First-principles data

With G0W0@ωB97X-D3(BJ)//ωB97X-D3(BJ), we obtain for gaseous Mg(iPr-amd)2 (name: bis(N,N'-diisopropylacetamidinato)magnesium) (remark: not checked against measurements) a binding energy of occupied level 2, counted from the highest, with levels of like energy grouped of 7.4 eV, a binding energy of occupied level 3, counted from the highest, with levels of like energy grouped of 9.3 eV, a binding energy of occupied level 4, counted from the highest, with levels of like energy grouped of 10.1 eV, a binding energy of occupied level 5, counted from the highest, with levels of like energy grouped of 10.3 eV, a binding energy of occupied level 6, counted from the highest, with levels of like energy grouped of 10.9 eV and a binding energy of occupied level 7, counted from the highest, with levels of like energy grouped of 11.8 eV.
With G0W0@ωB97X-D3(BJ)//ωB97X-D3(BJ), we obtain for gaseous Sn(SH)4 (name: tetrakis(sulfanyl)tin) (remark: not checked against measurements) a binding energy of occupied level 2, counted from the highest, with levels of like energy grouped of 10.4 eV, a binding energy of occupied level 3, counted from the highest, with levels of like energy grouped of 11.3 eV, a binding energy of occupied level 4, counted from the highest, with levels of like energy grouped of 11.9 eV, a binding energy of occupied level 5, counted from the highest, with levels of like energy grouped of 13.7 eV, a binding energy of occupied level 6, counted from the highest, with levels of like energy grouped of 14.0 eV and a binding energy of occupied level 7, counted from the highest, with levels of like energy grouped of 15.0 eV.
Calculations on gaseous GaMe2(NMe2) (name: (dimethylamido)dimethylgallium) with G0W0@ωB97X-D3(BJ)//ωB97X-D3(BJ) (remark: not checked against measurements) yield a binding energy of occupied level 2, counted from the highest, with levels of like energy grouped of 9.9 eV, a binding energy of occupied level 3, counted from the highest, with levels of like energy grouped of 10.7 eV, a binding energy of occupied level 4, counted from the highest, with levels of like energy grouped of 12.8 eV, a binding energy of occupied level 5, counted from the highest, with levels of like energy grouped of 13.5 eV, a binding energy of occupied level 6, counted from the highest, with levels of like energy grouped of 13.8 eV and a binding energy of occupied level 7, counted from the highest, with levels of like energy grouped of 14.9 eV.